We ran ωB97M-V//r2SCAN+rVV10 on the reaction Zr* + 4 F* + H(Me2amd)(g) → ZrF3(Me2amd)(g) + HF(g) (Me2amd = N,N'-dimethylacetamidinate) at the added Zr atom (originally bonded to 6 F) on β-ZrF4(100) with one ZrF4 adunit (1.54 nm^2 surface supercell) (remark: r2SCAN+rVV10 missed its lab check on which materials etch) and found that its overall reaction energy, normalized per atom removed is 2.31 eV.
When the gas-phase reaction Rh(CH2CHCH2)(CO)2 → Rh(CO)2 + CH2CHCH2 is calculated with ωB97M(2)//PBE0-D3(BJ) (remark: not checked against measurements), the molar reaction enthalpy at 298 K is 352.8 kJ mol⁻¹.
We ran ωB97X-D3(BJ) on the gas-phase reaction HfCpCl3 + Si(O)(OSiH3)2 → Hf(OSiCl(OSiH3)2)CpCl2 (second reactant: a molecular model of a silanone, which is an Si=O; surface modeled: silica) and found that its change in entropy from reactants to products at 298 K and 1 bar is -197.1 J/(mol K) and its zero-point energy difference (products minus reactants) is 5.7 kJ mol⁻¹.
When an O vacancy near the interface of nitrided SiO2 on the polar faces of 4H-SiC (4.3 Å into the amorphous SiO2 from interface 2, the C face, (000-1), of 4H-SiC against nitrided SiO2, at a site bonded to 2 Si) is calculated with HSE06 (remark: one site in one model), the total spin moment in charge state +1 is 1 μ_B, the nearest Si–Si spacing across the vacancy for q = +1 is 4.42 Å and the max. Hirshfeld spin per atom (Si, q = +1) is 0.68 μ_B.